First-principles data

## trigonal Na1 Rh1 S2 (P-3m1, no. 164)
r²SCAN results
volumetric mass density: 4.446 g cm⁻³
mean nearest-neighbour (NN) spacing: 2.515 Å
cell length a: 3.600 Å
unit cell dimension c: 6.322 Å
mean bond length between the Na site and its 8 nearest neighbours: 2.933 Å

## Ga4N3Sb (P3m1)
PBEsol results
N(E) within ~0.2 eV of E<sub>F</sub>: 0.173 states/eV per atom

## orthorhombic Ag1 H1 S1 (Aem2, no. 39), +1.5% biaxial strain in the (100) plane
LDA results
remark: doubtful: it relaxed to a cell whose proportions differ from the given one's by over 8%
atomic volume: 16.7 Å3/atom

## SrIr2As2 (I4/mmm)
PBEsol results
remark: without LO-TO splitting
highest Γ-point phonon frequency: 265 cm^-1